| crystal | symmetry | theory | result | experimental value |
|---|---|---|---|---|
| orthorhombic Mn₂FeOF₅ | #29 | r2SCAN+U | crystal density 4.23 g/cm³ | - |
| triclinic manganese iron oxide Mn₂Fe₆O₁₁ | #1 | r2SCAN | crystal density 5.14 g/cm³; formation energy ΔEcp relative to the most competing phases 114 meV per atom; atomization energy per atom 5.11 eV per atom; electronic DOS g(EF) 0.30 per eV per atom | - |
| tetragonal V-Ni-Rh compound VNi₂Rh | #139 | r2SCAN | crystal density 9.53 g/cm³; formation energy ΔEcp relative to the most competing phases 44 meV per atom; atomization energy per atom 5.10 eV per atom; electronic DOS g(EF) 1.18 per eV per atom | - |
| orthorhombic BaSc₂OF₆ | #63 | r2SCAN | crystal density 4.23 g/cm³; atomization energy per atom 5.99 eV per atom | - |
| monoclinic calcium bismuth oxide Ca₄Bi₂O₇ | #3 | r2SCAN | crystal density 5.45 g/cm³; formation energy ΔEcp relative to the most competing phases 90 meV per atom; atomization energy per atom 4.93 eV per atom | - |
| monoclinic AgHgOI | #14 | r2SCAN+rVV10 | crystal density 8.03 g/cm³; atomization energy per atom 2.38 eV per atom | - |
| Cs34Sr7S24 | P1 | r2SCAN | crystal density 3.59 g/cm³; formation energy ΔEcp relative to the most competing phases 34 meV per atom; atomization energy per atom 3.10 eV per atom | - |
| monoclinic lithium nickel oxide Li₇Ni₃O₁₀ | #12 | r2SCAN+U | crystal density 4.05 g/cm³; formation energy ΔEcp relative to the most competing phases 51 meV per atom | - |
| (NH4)2ReCl6 | Fm-3m | r2SCAN+rVV10 | crystal density 3.09 g/cm³; formation energy ΔEcp relative to the most competing phases -52 meV per atom; atomization energy per atom 3.41 eV per atom | - |
| Ni3H | P6322 | r2SCAN | crystal density 8.72 g/cm³; formation energy ΔEcp relative to the most competing phases 63 meV per atom; atomization energy per atom 4.02 eV per atom; electronic DOS g(EF) 1.11 per eV per atom | - |
| W2Be2Si | I4/mmm | r2SCAN | crystal density 10.84 g/cm³; atomization energy per atom 5.21 eV per atom; electronic DOS g(EF) 0.376 per eV per atom | - |
| rhombohedral strontium mercury selenide SrHgSe₂ | #166 | r2SCAN | crystal density 4.80 g/cm³; formation energy ΔEcp relative to the most competing phases 89 meV per atom; atomization energy per atom 3.06 eV per atom | - |
| orthorhombic potassium cadmium oxide K₂CdO₂ | #60 | r2SCAN | crystal density 3.88 g/cm³; formation energy ΔEcp relative to the most competing phases -22 meV per atom; atomization energy per atom 2.99 eV per atom | - |
| monoclinic niobium palladium phosphide NbPdP₈ | #5 | r2SCAN | crystal density 4.22 g/cm³; formation energy ΔEcp relative to the most competing phases 139 meV per atom; atomization energy per atom 4.00 eV per atom; electronic DOS g(EF) 0.44 per eV per atom | - |
| Ra3Cr2WO9 | R-3m | r2SCAN+U+rVV10 | crystal density 8.57 g/cm³ | - |
| tetragonal magnesium cadmium telluride MgCdTe₂ | #122 | r2SCAN+rVV10 | crystal density 4.79 g/cm³; formation energy ΔEcp relative to the most competing phases 3 meV per atom; atomization energy per atom 2.81 eV per atom | - |
| hexagonal silver fluoride AgF₃ | #178 | r2SCAN | crystal density 4.85 g/cm³; formation energy ΔEcp relative to the most competing phases -32 meV per atom; atomization energy per atom 2.53 eV per atom | - |
| orthorhombic MgCo(TeO₃)₂ | #26 | r2SCAN+U | crystal density 4.88 g/cm³; formation energy ΔEcp relative to the most competing phases 31 meV per atom | - |
| orthorhombic SrUON₂ | #62 | r2SCAN | crystal density 7.99 g/cm³; formation energy ΔEcp relative to the most competing phases -6 meV per atom; atomization energy per atom 6.07 eV per atom | - |
| Mg2ZnP2 | P-3m1 | r2SCAN | crystal density 3.19 g/cm³; formation energy ΔEcp relative to the most competing phases 34 meV per atom; atomization energy per atom 2.95 eV per atom | - |
| orthorhombic TaMoCN | #25 | r2SCAN+rVV10 | crystal density 11.94 g/cm³; formation energy ΔEcp relative to the most competing phases 19 meV per atom; atomization energy per atom 7.50 eV per atom; electronic DOS g(EF) 0.08 per eV per atom | - |
| GdPdZn | P-62m | r2SCAN | crystal density 9.18 g/cm³; formation energy ΔEcp relative to the most competing phases 8 meV per atom; atomization energy per atom 3.91 eV per atom; electronic DOS g(EF) 0.63 per eV per atom | - |
| tetragonal KBS₂O₈ | #82 | r2SCAN | crystal density 2.57 g/cm³; formation energy ΔEcp relative to the most competing phases 58 meV per atom; atomization energy per atom 4.69 eV per atom | - |
| hexagonal cesium calcium chloride CsCaCl₃ | #194 | r2SCAN+rVV10 | crystal density 2.95 g/cm³; formation energy ΔEcp relative to the most competing phases 18 meV per atom; atomization energy per atom 4.06 eV per atom | CsCaCl3 (Pm-3m): density 2.9 g/cm³ |